First-principles data

SnCl4 over Ru(0001) partly covered by a (2×2) O adlayer of one-quarter monolayer in hcp threefold hollows, coverage 0.99 per nm², reacted: split into SnCl3 (on O and Ru) and Cl (on Ru), 1 Sn-Cl bond opened | r2SCAN+rVV10 | shortest bond from adsorbate Cl to surface Ru 2.46 Å | shortest bond from adsorbate Sn to surface O 2.06 Å